Calculated properties

[vdW-DF-cx] trigonal Hg3SeTe2 [P3m1] (remark: doubtful: it includes the strain energy of another functional's geometry): formation energy = -0.15 eV/atom
[LDA] Ga2SeS [P-6m2]: hole mass (harmonic mean over directions) = 0.247 m_e